{"compound": "Hg2Si3O8", "space_group": "P21/c", "method": "r2SCAN meta-GGA", "net spin moment [Bohr magnetons per atom]": 0.00}
{"compound": "barium zinc antimonide (BaZnSb2)", "space_group": "#139", "method": "r2SCAN+rVV10", "formation enthalpy [eV per atom]": -0.75}
{"compound": "Mg13LuCaLiSe15S(0001) slab", "space_group": "#160", "method": "r2SCAN meta-GGA", "remark": "may be polar", "specific surface energy [J/m2]": 0.27}
{"compound": "Ga3In5Sr3BaGe15", "space_group": "#146", "method": "r2SCAN meta-GGA", "shear modulus G [GPa]": 27, "E-modulus [GPa]": 69}
{"compound": "Y2Bi4O8Te", "space_group": "P4/mmm", "system": "temperature: 300", "method": "r2SCAN meta-GGA", "κ_ph ∥ c (300 K, BTE, r2SCAN) [W/m·K]": 0.76}
{"compound": "potassium indium bismuth arsenide (K2In2BiAs)", "space_group": "#99", "method": "r2SCAN+rVV10, from the optical spectrum", "ħω_p (Drude) [eV]": 3.97}
{"compound": "Fe-Co-Ni compound Fe3Co3Ni2", "space_group": "#99", "method": "r2SCAN meta-GGA", "net spin moment [Bohr magnetons per atom]": 1.95}
{"compound": "ε-Ag3Sn", "space_group": "Pmmn", "method": "r2SCAN meta-GGA", "K_0 [GPa]": 90}
{"compound": "lithium manganese nitride (LiMnN2)", "space_group": "#122", "method": "HSE06 hybrid DFT", "calculated E_gap [eV]": 0.26}
{"compound": "Lu-Zr-Cd-Tl compound LuZrCdTl5", "space_group": "#123", "system": "compare: mixture", "method": "LDA against the same mixture relaxed again", "energy above the competing phase assemblage in the local-density approximation [meV per atom]": 14}
{"compound": "Ti8O5N3F8", "space_group": "Pmmm", "method": "r2SCAN meta-GGA", "calculated E_gap [eV]": 0.00}
{"compound": "Y2Cu2Ge3", "space_group": "Cmcm", "method": "r2SCAN meta-GGA", "net spin moment [Bohr magnetons per atom]": 0.00}